crystal & symmetry & theory & remark & lowest phonon frequency ω$_{min}$ (imaginary shown as negative) [cm⁻¹] & highest phonon frequency ω$_{max}$ [cm⁻¹] & maximum longitudinal phonon frequency at the Gamma point [cm⁻¹] \\
\hline
Na$_{4}$SrSi$_{3}$O$_{9}$ & R32 & DFT (r2SCAN) & has imaginary modes & -87 & 1137 & 1137 \\